Calculated properties

[r2SCAN+rVV10//rev-vdW-DF2] surface reaction SiI2OCH(CH2N(CH3)2)(CH3)(ads) → SiIOCH(CH2N(CH3)2)(CH3)(ads) + I(ads) on NiSi(111) (Ni/Si termination) (remark: not checked against measurements): surface reaction energy ΔE, each adsorbate in its own cell = -0.46 eV
[r2SCAN+rVV10//rev-vdW-DF2] the reaction CH3N* → CH2N* + H* on Mo(110) (remark: not checked against measurements): surface reaction energy ΔE, each adsorbate in its own cell = -0.22 eV
[RPBE//rev-vdW-DF2] reaction Ti(N(CH3)2)2(NH3)(Cp)* → Ti(N(CH3)2)2(NH2)(Cp)* + H* on N/Ti-terminated TiN(100) (remark: this method puts whole depositions too far uphill): surface reaction energy ΔE, each adsorbate in its own cell = -0.12 eV
[optB88-vdW//r2SCAN+rVV10] pristine W(110), reaction [C2H5O]* + HfCp2Me2 → Me* + [C2H5O]Hf(C5H5)2Me (HfCp2Me2 = bis(cyclopentadienyl)dimethylhafnium) at a full inhibitor layer of ethanol (bound by EtOH → C2H5O* + ½ H2; 6.7 per nm²), cell footprint 1.48 nm² (remark: not checked against measurements): ΔE_rxn (separated reactants → adsorbed products) = -0.20 eV